## short-circuited V/PbTiO<sub>3</sub>/V heterostructure (tetragonal P4mm film, all layers (001)-oriented), 16 cation planes thick, ending in TiO2 below and PbO above, bcc V strained to fit the film, abrupt single-domain model, polarized away from the top interface, at the interface that the polarization points toward
r2SCAN+rVV10 results
remark: not checked against measurements; the electrode is strained by up to 7.9%
d<sub>int</sub> (last cation plane of the film to first plane of the electrode): 1.89 Å
buckling of the first electrode layer: 0.00 Å
areal charge density σ of the nearer electrode half from Bader analysis: 3.26 e/nm²
mean Bader charge on the outermost oxygen atoms of the film: -1.30 e
greatest out-of-plane protrusion of the film's O atoms past its interfacial cation layer: -0.10 Å

## capacitor at V = 0 (film: wurtzite ZnO (0001), both electrodes: CoSi<sub>2</sub> (111) with Si termination), 8 cation planes thick, fluorite-type CoSi2 strained to fit the film, abrupt single-domain model, at the interface that the polarization points toward
r2SCAN+rVV10 results
remark: not checked against measurements; an electrode reconstructed
d<sub>int</sub> (last cation plane of the film to first plane of the electrode): 2.12 Å
buckling of the first electrode layer: 0.08 Å
areal charge density σ of the nearer electrode half from Bader analysis: -1.45 e/nm²
mean Bader charge on the outermost oxygen atoms of the film: -1.25 e
greatest out-of-plane protrusion of the film's O atoms past its interfacial cation layer: -0.65 Å

## parallel-plate capacitor of wurtzite-type Al<sub>0.67</sub>Sc<sub>0.33</sub>N(0001) with both Mo(110) plates grounded, 8 cation planes thick, ordered alloy with zigzag chains of the rarer cation, bcc Mo strained to fit the film, abrupt single-domain model, at the interface that the polarization points toward
r2SCAN+rVV10 results
remark: not checked against measurements
d<sub>int</sub> (last cation plane of the film to first plane of the electrode): 2.59 Å
buckling of the first electrode layer: 0.42 Å
areal charge density σ of the nearer electrode half from Bader analysis: -3.21 e/nm²
mean Bader charge on the outermost nitrogen atoms of the film: -2.21 e
greatest out-of-plane protrusion of the film's N atoms past its interfacial cation layer: -0.32 Å

## short-circuited W(110)/Pca2_1-Hf<sub>0.5</sub>Zr<sub>0.5</sub>O<sub>2</sub>(001)/W(110) heterostructure, 8 cation planes thick, ordered alloy, bcc W strained to fit the film, abrupt single-domain model, polarization counted from cubic fluorite, with Al in place of all the outermost cations and 1/2 O removed for each outermost cation at its top interface, polarized away from the top interface, at the interface that the polarization points away from
r2SCAN+rVV10 results
remark: not checked against measurements; the film reconstructed here
d<sub>int</sub> (last cation plane of the film to first plane of the electrode): 2.72 Å
buckling of the first electrode layer: 0.39 Å
areal charge density σ of the nearer electrode half from Bader analysis: 2.11 e/nm²
mean Bader charge on the outermost oxygen atoms of the film: -1.31 e
greatest out-of-plane protrusion of the film's O atoms past its interfacial cation layer: 1.53 Å

## short-circuited SrRuO<sub>3</sub>/PbTiO<sub>3</sub>/SrRuO<sub>3</sub> (001) capacitor with a tetragonal P4mm film and RuO<sub>2</sub>-terminated electrodes, 17 cation planes thick, ending in PbO, cubic perovskite SrRuO3 strained to fit the film, abrupt single-domain model, with Ba in place of all the outermost cations at its top interface, polarized toward the top interface, at the interface that the polarization points toward
r2SCAN+rVV10 results
remark: not checked against measurements
d<sub>int</sub> (last cation plane of the film to first plane of the electrode): 1.93 Å
buckling of the first electrode layer: 0.02 Å
areal charge density σ of the nearer electrode half from Bader analysis: -2.36 e/nm²
mean Bader charge on the outermost oxygen atoms of the film: -1.22 e
greatest out-of-plane protrusion of the film's O atoms past its interfacial cation layer: -0.21 Å

## a shorted capacitor of wurtzite Al0.75Sc0.25N (0001) between Cr(111) electrodes, 8 cation planes thick, ordered alloy with zigzag chains of the rarer cation, bcc Cr strained to fit the film, abrupt single-domain model, at the interface that the polarization points toward
r2SCAN+rVV10 results
remark: not checked against measurements; the electrode is strained by up to 7.1%; an electrode reconstructed
d<sub>int</sub> (last cation plane of the film to first plane of the electrode): 1.86 Å
buckling of the first electrode layer: 0.80 Å
areal charge density σ of the nearer electrode half from Bader analysis: -3.51 e/nm²
mean Bader charge on the outermost nitrogen atoms of the film: -2.26 e
greatest out-of-plane protrusion of the film's N atoms past its interfacial cation layer: -0.27 Å

## a shorted capacitor of polar (Pca21) HfO2 (001) between Rh(111) electrodes, 8 cation planes thick, fcc Rh strained to fit the film, abrupt single-domain model, polarization counted from cubic fluorite, at the interface that the polarization points away from
r2SCAN+rVV10 results
remark: not checked against measurements; the electrode is strained by up to 5.8%
d<sub>int</sub> (last cation plane of the film to first plane of the electrode): 3.03 Å
buckling of the first electrode layer: 0.33 Å
areal charge density σ of the nearer electrode half from Bader analysis: 1.63 e/nm²
mean Bader charge on the outermost oxygen atoms of the film: -1.15 e
greatest out-of-plane protrusion of the film's O atoms past its interfacial cation layer: 1.67 Å

## a shorted capacitor of wurtzite ZnO (0001) between N-ended TaN(111) electrodes, 8 cation planes thick, rock-salt TaN strained to fit the film, abrupt single-domain model, at the interface that the polarization points toward
r2SCAN+rVV10 results
remark: not checked against measurements; an electrode reconstructed
d<sub>int</sub> (last cation plane of the film to first plane of the electrode): 2.00 Å
buckling of the first electrode layer: 0.00 Å
areal charge density σ of the nearer electrode half from Bader analysis: -1.77 e/nm²
mean Bader charge on the outermost oxygen atoms of the film: -1.26 e
greatest out-of-plane protrusion of the film's O atoms past its interfacial cation layer: -0.65 Å

## parallel-plate capacitor of wurtzite-type Al<sub>0.67</sub>Sc<sub>0.33</sub>N(0001) with both Pt(111) plates grounded, 6 cation planes thick, ordered alloy with zigzag chains of the rarer cation, fcc Pt strained to fit the film, abrupt single-domain model, at the interface that the polarization points away from
r2SCAN+rVV10 results
remark: not checked against measurements
d<sub>int</sub> (last cation plane of the film to first plane of the electrode): 2.58 Å
buckling of the first electrode layer: 0.40 Å
areal charge density σ of the nearer electrode half from Bader analysis: 0.67 e/nm²
mean Bader charge on the outermost nitrogen atoms of the film: -1.82 e
greatest out-of-plane protrusion of the film's N atoms past its interfacial cation layer: 0.51 Å

## shorted FeCAP made of (001)-oriented Pca21 Hf<sub>0.5</sub>Zr<sub>0.5</sub>O<sub>2</sub> and (111)-oriented, titanium-terminated TiN electrodes, 8 cation planes thick, ordered alloy, rock-salt TiN strained to fit the film, abrupt single-domain model, polarization counted from cubic fluorite, with Ti in place of all the outermost cations at its top interface, polarized away from the top interface, at the interface that the polarization points away from
r2SCAN+rVV10 results
remark: not checked against measurements; the film became distorted at an interface
d<sub>int</sub> (last cation plane of the film to first plane of the electrode): 2.79 Å
buckling of the first electrode layer: 0.06 Å
areal charge density σ of the nearer electrode half from Bader analysis: 6.72 e/nm²
mean Bader charge on the outermost oxygen atoms of the film: -1.35 e
greatest out-of-plane protrusion of the film's O atoms past its interfacial cation layer: 1.66 Å

## short-circuited Pt/PbTiO<sub>3</sub>/Pt heterostructure (tetragonal P4mm film, all layers (001)-oriented), 16 cation planes thick, ending in TiO2 below and PbO above, fcc Pt strained to fit the film, abrupt single-domain model, polarized toward the top interface, at the interface that the polarization points away from
r2SCAN+rVV10 results
remark: not checked against measurements
d<sub>int</sub> (last cation plane of the film to first plane of the electrode): 2.36 Å
buckling of the first electrode layer: 0.01 Å
areal charge density σ of the nearer electrode half from Bader analysis: 1.63 e/nm²
mean Bader charge on the outermost oxygen atoms of the film: -1.09 e
greatest out-of-plane protrusion of the film's O atoms past its interfacial cation layer: 0.30 Å

## parallel-plate capacitor of wurtzite-type GaN(0001) with both Cu(111) plates grounded, 8 cation planes thick, fcc Cu strained to fit the film, abrupt single-domain model, at the interface that the polarization points away from
r2SCAN+rVV10 results
remark: not checked against measurements
d<sub>int</sub> (last cation plane of the film to first plane of the electrode): 2.58 Å
buckling of the first electrode layer: 0.20 Å
areal charge density σ of the nearer electrode half from Bader analysis: 3.59 e/nm²
mean Bader charge on the outermost nitrogen atoms of the film: -1.51 e
greatest out-of-plane protrusion of the film's N atoms past its interfacial cation layer: 0.73 Å

## parallel-plate capacitor of wurtzite-type AlN(0001) with both Pt(001) plates grounded, 8 cation planes thick, fcc Pt strained to fit the film, abrupt single-domain model, at the interface that the polarization points toward
r2SCAN+rVV10 results
remark: not checked against measurements
d<sub>int</sub> (last cation plane of the film to first plane of the electrode): 2.37 Å
buckling of the first electrode layer: 0.15 Å
areal charge density σ of the nearer electrode half from Bader analysis: -6.64 e/nm²
mean Bader charge on the outermost nitrogen atoms of the film: -2.36 e
greatest out-of-plane protrusion of the film's N atoms past its interfacial cation layer: -0.61 Å

## short-circuited Hf(0001)/Pca2_1-Hf<sub>0.5</sub>Zr<sub>0.5</sub>O<sub>2</sub>(001)/Hf(0001) heterostructure, 8 cation planes thick, ordered alloy, hcp Hf strained to fit the film, abrupt single-domain model, polarization counted from cubic fluorite, at the interface that the polarization points away from
r2SCAN+rVV10 results
remark: not checked against measurements; the electrode is strained by up to 5.1%
d<sub>int</sub> (last cation plane of the film to first plane of the electrode): 2.90 Å
buckling of the first electrode layer: 0.34 Å
areal charge density σ of the nearer electrode half from Bader analysis: 5.83 e/nm²
mean Bader charge on the outermost oxygen atoms of the film: -1.39 e
greatest out-of-plane protrusion of the film's O atoms past its interfacial cation layer: 1.74 Å

## short-circuited Mo(110)/Pca2_1-Hf<sub>0.5</sub>Zr<sub>0.5</sub>O<sub>2</sub>(001)/Mo(110) heterostructure, 4 cation planes thick, ordered alloy, bcc Mo strained to fit the film, abrupt single-domain model, polarization counted from cubic fluorite, at the interface that the polarization points away from
r2SCAN+rVV10 results
remark: not checked against measurements
d<sub>int</sub> (last cation plane of the film to first plane of the electrode): 2.78 Å
buckling of the first electrode layer: 0.27 Å
areal charge density σ of the nearer electrode half from Bader analysis: 3.04 e/nm²
mean Bader charge on the outermost oxygen atoms of the film: -1.24 e
greatest out-of-plane protrusion of the film's O atoms past its interfacial cation layer: 1.46 Å

## shorted FeCAP made of (001)-oriented Pca21 HfO<sub>2</sub> and (100)-oriented, oxygen-terminated RuO<sub>2</sub> electrodes, 8 cation planes thick, rutile RuO2 strained to fit the film, abrupt single-domain model, polarization counted from cubic fluorite, at the interface that the polarization points away from
r2SCAN+rVV10 results
remark: not checked against measurements; an electrode reconstructed; the film reconstructed here
d<sub>int</sub> (last cation plane of the film to first plane of the electrode): 1.70 Å
buckling of the first electrode layer: 0.41 Å
areal charge density σ of the nearer electrode half from Bader analysis: -0.83 e/nm²
mean Bader charge on the outermost oxygen atoms of the film: -1.05 e
greatest out-of-plane protrusion of the film's O atoms past its interfacial cation layer: 1.51 Å

## a shorted capacitor of tetragonal (P4mm) BaTiO3 (001) between SrO-ended SrRuO3(001) electrodes, 17 cation planes thick, ending in TiO2, at -1% biaxial strain, cubic perovskite SrRuO3 strained to fit the film, abrupt single-domain model, at the interface that the polarization points toward
r2SCAN+rVV10 results
remark: not checked against measurements
d<sub>int</sub> (last cation plane of the film to first plane of the electrode): 1.88 Å
buckling of the first electrode layer: 0.10 Å
areal charge density σ of the nearer electrode half from Bader analysis: 0.80 e/nm²
mean Bader charge on the outermost oxygen atoms of the film: -1.31 e
greatest out-of-plane protrusion of the film's O atoms past its interfacial cation layer: -0.08 Å

## shorted FeCAP made of (001)-oriented Pca21 HfO<sub>2</sub> and (111)-oriented, tantalum-terminated TaN electrodes, 8 cation planes thick, rock-salt TaN strained to fit the film, abrupt single-domain model, polarization counted from cubic fluorite, at the interface that the polarization points away from
r2SCAN+rVV10 results
remark: not checked against measurements; an electrode reconstructed
d<sub>int</sub> (last cation plane of the film to first plane of the electrode): 2.87 Å
buckling of the first electrode layer: 0.18 Å
areal charge density σ of the nearer electrode half from Bader analysis: 4.52 e/nm²
mean Bader charge on the outermost oxygen atoms of the film: -1.34 e
greatest out-of-plane protrusion of the film's O atoms past its interfacial cation layer: 1.61 Å

## capacitor at V = 0 (film: wurtzite AlN (0001), both electrodes: IrO<sub>2</sub> (100) with O termination), 8 cation planes thick, rutile IrO2 strained to fit the film, single domain, at the interface that the polarization points toward
r2SCAN+rVV10 results
remark: not checked against measurements; an electrode reconstructed; an interface reacted
d<sub>int</sub> (last cation plane of the film to first plane of the electrode): 1.16 Å
buckling of the first electrode layer: 2.51 Å
areal charge density σ of the nearer electrode half from Bader analysis: -8.35 e/nm²
mean Bader charge on the outermost nitrogen atoms of the film: -2.23 e
greatest out-of-plane protrusion of the film's N atoms past its interfacial cation layer: 1.55 Å

## Ir(111)/Pca2_1-Hf<sub>0.5</sub>Zr<sub>0.5</sub>O<sub>2</sub>(111)/Ir(111) junction in short circuit, 4 cation planes thick, ordered alloy, fcc Ir strained to fit the film, abrupt single-domain model, polarization counted from cubic fluorite, at the interface that the polarization points away from
r2SCAN+rVV10 results
remark: not checked against measurements
d<sub>int</sub> (last cation plane of the film to first plane of the electrode): 2.95 Å
buckling of the first electrode layer: 0.16 Å
areal charge density σ of the nearer electrode half from Bader analysis: 0.75 e/nm²
mean Bader charge on the outermost oxygen atoms of the film: -1.21 e
greatest out-of-plane protrusion of the film's O atoms past its interfacial cation layer: 1.02 Å

## capacitor at V = 0 (film: wurtzite Al<sub>0.75</sub>Y<sub>0.25</sub>N (0001), both electrodes: TaN (111) with Ta termination), 8 cation planes thick, ordered alloy with zigzag chains of the rarer cation, rock-salt TaN strained to fit the film, abrupt single-domain model, at the interface that the polarization points toward
r2SCAN+rVV10 results
remark: not checked against measurements; the electrode is strained by up to 7.8%; an electrode reconstructed
d<sub>int</sub> (last cation plane of the film to first plane of the electrode): 2.61 Å
buckling of the first electrode layer: 0.27 Å
areal charge density σ of the nearer electrode half from Bader analysis: 0.08 e/nm²
mean Bader charge on the outermost nitrogen atoms of the film: -2.27 e
greatest out-of-plane protrusion of the film's N atoms past its interfacial cation layer: -0.04 Å

## a shorted capacitor of polar (Pca21) ZrO2 (001) between Mo(110) electrodes, 6 cation planes thick, bcc Mo strained to fit the film, abrupt single-domain model, polarization counted from cubic fluorite, at the interface that the polarization points away from
r2SCAN+rVV10 results
remark: not checked against measurements
d<sub>int</sub> (last cation plane of the film to first plane of the electrode): 2.79 Å
buckling of the first electrode layer: 0.27 Å
areal charge density σ of the nearer electrode half from Bader analysis: 3.05 e/nm²
mean Bader charge on the outermost oxygen atoms of the film: -1.25 e
greatest out-of-plane protrusion of the film's O atoms past its interfacial cation layer: 1.50 Å

## a shorted capacitor of tetragonal (P4mm) BaTiO3 (001) between Pt(001) electrodes, 21 cation planes thick, ending in TiO2, fcc Pt strained to fit the film, abrupt single-domain model, at the interface that the polarization points away from
r2SCAN+rVV10 results
remark: not checked against measurements
d<sub>int</sub> (last cation plane of the film to first plane of the electrode): 2.13 Å
buckling of the first electrode layer: 0.00 Å
areal charge density σ of the nearer electrode half from Bader analysis: 0.38 e/nm²
mean Bader charge on the outermost oxygen atoms of the film: -1.14 e
greatest out-of-plane protrusion of the film's O atoms past its interfacial cation layer: 0.03 Å

## Pca2_1 HfO<sub>2</sub>(001) ferroelectric capacitor with RuAl(110) top and bottom electrodes in short circuit, 8 cation planes thick, CsCl-type RuAl strained to fit the film, abrupt single-domain model, polarization counted from cubic fluorite, at the interface that the polarization points away from
r2SCAN+rVV10 results
remark: not checked against measurements
d<sub>int</sub> (last cation plane of the film to first plane of the electrode): 2.75 Å
buckling of the first electrode layer: 0.40 Å
areal charge density σ of the nearer electrode half from Bader analysis: 4.39 e/nm²
mean Bader charge on the outermost oxygen atoms of the film: -1.40 e
greatest out-of-plane protrusion of the film's O atoms past its interfacial cation layer: 1.74 Å

## (100) slab of the tetragonal P42/nmc polymorph of ZrO<sub>2</sub> between short-circuited W(110) capacitor plates, 8 cation planes thick, clamped to the polar phase's lattice, pseudocubic indices, fourfold axis in the plane along the polar phase's long axis, bcc W strained to fit the film, abrupt single-domain model, at the narrower of its two interfaces
r2SCAN+rVV10 results
remark: not checked against measurements
d<sub>int</sub> (last cation plane of the film to first plane of the electrode): 2.65 Å
buckling of the first electrode layer: 0.24 Å
areal charge density σ of the nearer electrode half from Bader analysis: 2.30 e/nm²
mean Bader charge on the outermost oxygen atoms of the film: -1.27 e
greatest out-of-plane protrusion of the film's O atoms past its interfacial cation layer: 1.22 Å

## capacitor at V = 0 (film: wurtzite Al<sub>0.67</sub>Sc<sub>0.33</sub>N (0001), both electrodes: TiN (111) with Ti termination), 8 cation planes thick, ordered alloy with zigzag chains of the rarer cation, at -1% biaxial strain, rock-salt TiN strained to fit the film, abrupt single-domain model, at the interface that the polarization points toward
r2SCAN+rVV10 results
remark: not checked against measurements; the electrode is strained by up to 6.5%
d<sub>int</sub> (last cation plane of the film to first plane of the electrode): 2.62 Å
buckling of the first electrode layer: 0.21 Å
areal charge density σ of the nearer electrode half from Bader analysis: -0.29 e/nm²
mean Bader charge on the outermost nitrogen atoms of the film: -2.23 e
greatest out-of-plane protrusion of the film's N atoms past its interfacial cation layer: -0.54 Å

## a shorted capacitor of wurtzite Al0.67Sc0.33N (0001) between Ta(111) electrodes, 8 cation planes thick, ordered alloy with zigzag chains of the rarer cation, bcc Ta strained to fit the film, single domain, at the interface that the polarization points toward
r2SCAN+rVV10 results
remark: not checked against measurements; the electrode is strained by up to 5.3%; an electrode reconstructed; an interface reacted
d<sub>int</sub> (last cation plane of the film to first plane of the electrode): 2.01 Å
buckling of the first electrode layer: 0.37 Å
areal charge density σ of the nearer electrode half from Bader analysis: 0.49 e/nm²
mean Bader charge on the outermost nitrogen atoms of the film: -2.19 e
greatest out-of-plane protrusion of the film's N atoms past its interfacial cation layer: 1.83 Å

## short-circuited Rh/KNbO<sub>3</sub>/Rh heterostructure (tetragonal P4mm film, all layers (001)-oriented), 17 cation planes thick, ending in NbO2, fcc Rh strained to fit the film, abrupt single-domain model, at the interface that the polarization points away from
r2SCAN+rVV10 results
remark: not checked against measurements
d<sub>int</sub> (last cation plane of the film to first plane of the electrode): 2.10 Å
buckling of the first electrode layer: 0.00 Å
areal charge density σ of the nearer electrode half from Bader analysis: 0.27 e/nm²
mean Bader charge on the outermost oxygen atoms of the film: -1.15 e
greatest out-of-plane protrusion of the film's O atoms past its interfacial cation layer: 0.03 Å

## short-circuited Ru(0001)/Pca2_1-HfO<sub>2</sub>(111)/Ru(0001) heterostructure, 6 cation planes thick, hcp Ru strained to fit the film, abrupt single-domain model, polarization counted from cubic fluorite, at the interface that the polarization points toward
r2SCAN+rVV10 results
remark: not checked against measurements
d<sub>int</sub> (last cation plane of the film to first plane of the electrode): 2.79 Å
buckling of the first electrode layer: 0.16 Å
areal charge density σ of the nearer electrode half from Bader analysis: -0.80 e/nm²
mean Bader charge on the outermost oxygen atoms of the film: -1.27 e
greatest out-of-plane protrusion of the film's O atoms past its interfacial cation layer: 0.79 Å

## short-circuited Ru(0001)/Pca2_1-Hf<sub>0.5</sub>Zr<sub>0.5</sub>O<sub>2</sub>(111)/Ru(0001) heterostructure, 6 cation planes thick, ordered alloy, hcp Ru strained to fit the film, abrupt single-domain model, polarization counted from cubic fluorite, at the interface that the polarization points away from
r2SCAN+rVV10 results
remark: not checked against measurements
d<sub>int</sub> (last cation plane of the film to first plane of the electrode): 2.89 Å
buckling of the first electrode layer: 0.15 Å
areal charge density σ of the nearer electrode half from Bader analysis: 1.36 e/nm²
mean Bader charge on the outermost oxygen atoms of the film: -1.24 e
greatest out-of-plane protrusion of the film's O atoms past its interfacial cation layer: 0.98 Å

## a shorted capacitor of polar (Pca21) Hf0.5Zr0.5O2 (001) between RhAl(110) electrodes, 8 cation planes thick, ordered alloy, CsCl-type RhAl strained to fit the film, abrupt single-domain model, polarization counted from cubic fluorite, at the interface that the polarization points toward
r2SCAN+rVV10 results
remark: not checked against measurements
d<sub>int</sub> (last cation plane of the film to first plane of the electrode): 2.54 Å
buckling of the first electrode layer: 0.44 Å
areal charge density σ of the nearer electrode half from Bader analysis: -0.67 e/nm²
mean Bader charge on the outermost oxygen atoms of the film: -1.35 e
greatest out-of-plane protrusion of the film's O atoms past its interfacial cation layer: 0.67 Å

## shorted FeCAP made of (001)-oriented Pca21 ZrO<sub>2</sub> and (111)-oriented, titanium-terminated TiN electrodes, 6 cation planes thick, rock-salt TiN strained to fit the film, abrupt single-domain model, polarization counted from cubic fluorite, at the interface that the polarization points toward
r2SCAN+rVV10 results
remark: not checked against measurements; the film reconstructed here
d<sub>int</sub> (last cation plane of the film to first plane of the electrode): 2.60 Å
buckling of the first electrode layer: 0.28 Å
areal charge density σ of the nearer electrode half from Bader analysis: 5.70 e/nm²
mean Bader charge on the outermost oxygen atoms of the film: -1.42 e
greatest out-of-plane protrusion of the film's O atoms past its interfacial cation layer: 1.51 Å